At the DFT (PBEsol) level, VWN2 (P-62m, #189) (remark: doubtful: the cell and its end members may not have kept one structure) shows an energy of mixing from WN and VN in the P-6m2 structure of -98.11 meV/atom.